{"compound": "TiN(111), with a full layer of NH in the places of the next N versus amorphous Si3N4 with 4.3 NH2 and 4.3 NH per nm²", "system": "initial uptake of MoF6 with no inhibitor, precursor at 10 Pa", "method": "transition-state theory on r2SCAN+rVV10 (no better than guessing on published processes)", "remark": "this method missed its lab check on sticking probabilities; first steps on ideal surfaces, not a film's selectivity; one patch of a glass that a learned potential made; the slab has a lower form; this approach missed its lab check on selectivity; uptake on NH-covered TiN may be too high", "log10 of the uptake rate on NH-covered TiN over that on Si3N4 at 250 °C": 0.2, "log10 of the uptake rate on NH-covered TiN over that on Si3N4 at 400 °C": 1.0}